DFT results

| crystal | space group | case | theory | V/N [Å^3/atom] |
|---|---|---|---|---|
| tetragonal MoPt₃Zn₂ | P4/mmm | - | HSEsol | 14.1 |
| triclinic Pt₂SnPdSe₈ | P1̄ | - | HSE06+D3(BJ) | 20.3 |
| Ge4Sn | C2/m | - | GFN1-xTB (tight binding) | 25.7 |
| tetragonal ordered Sn₀.₁₂₅Si₀.₈₇₅ | I4̄2m | -2% biaxial strain in the (001) plane | rev-vdW-DF2 | 21.3 |
| trigonal Au₅Cu | P3̄m1 | - | PET-MAD-S 1.6 (machine-learned potential) | 16.9 |
| HfSn2O6 | P-31m | - | LDA | 11.8 |
| cubic Ti₂CoGa | F4̄3m | - | LDA | 13.2 |
| tetragonal ordered Sn₀.₁₂₅Ge₀.₇₅Si₀.₁₂₅ | I4̄ | +2% biaxial strain in the (001) plane | PBEsol | 24.3 |
| orthorhombic Hf₂O | Pnnm | - | SevenNet-0 (machine-learned potential) | 15.6 |
| monoclinic ScMo₅ | C2/m | at 12 GPa | r2SCAN | 15.4 |
| trigonal Cd₃SSe₂ | P31m | - | r2SCAN0 | 27.4 |
| tetragonal ordered Hf₀.₅Ti₀.₅Mo | P4/mmm | - | HSE06 | 17.2 |
| rhombohedral Ca₂Pt₃Rh | R3̄m | - | r2SCAN+SOC | 18.3 |
| tetragonal Nb₂Pt | I4/mcm | +1.6% biaxial strain in the (001) plane | PBEsol | 17.7 |
| hexagonal HfTa₂Nb₃N₆ | P6̄m2 | - | PBEsol | 10.6 |
| BaCaZn2Ge2 | Imm2 | - | r2SCAN+rVV10 | 24.5 |